Ti₃Cu₂Ga intermetallic [P4/mmm], (110) surface, 7.9 Å thick film by optB86b-vdW => DOS within ~0.2 eV of EF 1.337 states/eV per atom
SrPd₅Bi₂ intermetallic [Immm] by optB86b-vdW => DOS within ~0.2 eV of EF 0.523 states/eV per atom